First-principles data

Sc7InN8 (Cmmm), neutral N vacancy (site 4 of 4), 32-atom cell by r2SCAN -> theoretical widest DOS gap near the Fermi level EF 0.492 eV, theoretical HOMO-LUMO gap 0.000 eV
La₄MgOS₆ (P6₃mc), neutral sulfur vacancy defect (Vac_S) (5-fold site), 24-atom cell by PBE -> theoretical widest DOS gap near the Fermi level EF 1.360 eV, theoretical HOMO-LUMO gap 0.854 eV